1. K2CdGeSe4, (100) film, about 8 Å thick (on the ordered crystal's own axes), with Te for the outermost Se: DFT-HSE06 electron affinity (EA) 3.42 eV
2. AgPdPb8 (No. 21): OFR2 (remark: doubtful: it includes the strain energy of another functional's geometry) mixing enthalpy with respect to Ccce PdPb4 and Ccce AgPb4 -4.066 meV/atom